First-principles data

Task: estimate the r²SCAN on r²SCAN+rVV10 geometries result for a free-standing (001) film of 6 cation layers cut from polar orthorhombic (Pca21) ZrO2 (polar axis c, 1×2 cell, with 2 × (OH⁻ added on the positive face and H⁺ added on the negative face), doped with 1 Si for Zr per 53 Å² cell, dopants in the outermost cation layer at the polarization's positive face) (remark: the same calculation in r2SCAN+rVV10 missed its lab check).
Answer: ΔE$_{seg}$ of Si from the film centre (favourable if < 0) -1.037 eV per Si